Computed values

monoclinic ZrO2 (space group P21/c), F–Ti defect pair (F_O–Ti_Zr), charge 0, spin 1/2, on the O site with 3 Zr at a mean 2.09 Å, about C1 symmetry, nucleus: Zr with 7 O at 2.06 to 2.29 Å, 3.38 Å from the atom with the most spin
functional: HSE06
remark: hardly checked against measurements for such a metal; the isotropic part is numerically unsure by about 3 MHz; the isotropic part lacks core polarization
⁹¹Zr principal hyperfine coupling constant of smallest magnitude: -4.15 MHz
⁹¹Zr principal hyperfine coupling constant of intermediate magnitude: -4.71 MHz
largest-magnitude principal value of the ⁹¹Zr hyperfine tensor: -5.39 MHz